First-principles data

## RhSn2 in I4/mcm, (101) surface, 6.4 Å film
LDA results
work function φ: 4.34 eV

## Pt4Ag in R-3m, (0001) surface, 11.6 Å film
PBEsol results
average DOS within approximately ±0.2 eV of the Fermi level: 1.737 states/eV per atom

## cesium potassium iodide (Cs2KI3), (11-20) film, about 10 Å thick ({110} on the underlying cubic axes), with Tl for the outermost Cs
PBEsol results
theoretical bandgap energy: 3.08 eV

## vanadium silver oxide (V2AgO6) in #2
PBEsol results
maximum spin magnetic moment on a single atom: 0.421 μ_B

## strontium nickel germanide (Sr2NiGe) in #160, Si_Ge center, 1 in 7
HSE06 results
substitutional energy: 0.17 eV

## AgSbS2 in #99, (100) facet, 11.0 Å film
HSE06 results
valence band maximum below the vacuum level: 5.26 eV

## indium zinc gallium phosphide (In3Zn2Ga10P15) in #1, far pair
HSE06 results
remark: doubtful: it includes the strain energy of another functional's geometry
E_int of the pair (< 0 for attraction): -0.025 eV

## Ni, Nb_Ni center, 1 in 27
PBEsol+SOC results
remark: doubtful
total spin moment per cell: 12.24 μ_B

## magnesium cadmium selenide (Mg5CdSe6) in #12
HSE06 results
remark: doubtful: a label or description may not fit the structure that was computed
mixing energy relative to CdSe and MgSe in the P3121 structure: 16.06 meV per atom

## TaNbO5 in Cm
HSE06 results
theoretical bandgap energy: 4.39 eV

## cobalt platinum selenide (CoPtSe4) in #10
rVV10 results
lowest optical phonon frequency at Γ (imaginary shown as negative): 105.8 cm⁻¹

## Sr3LaTaAl3O12 in Amm2, Ga substituting for Al (site 2 of 2), 1 in 6
PBEsol results
average DOS within approximately ±0.4 eV of the Fermi level: 0.448 states/eV per atom

## Hf-Pt-Al compound HfPtAl in #190, v_Pt⁰ center (10-fold site), 36-atom cell, from the pure elements
rMS-RPBEl results
remark: doubtful: it includes the strain energy of another functional's geometry
formation energy E_f: 4.32 eV

## MnFe5Ni6 in C2/m
PET-OMat-S (machine-learned potential) results
atomic volume: 11.3 Å^3/atom

## ZrHfCTe in #164, (11-20) facet, 7.0 Å film
r2SCAN results
surface energy per unit area: 1.66 J/m²

## BeLi2SiTe4 in #82, Co_Li center (site 1 of 2), 1 in 8
HSE06 results
remark: doubtful
theoretical maximum gap around the Fermi energy: 1.188 eV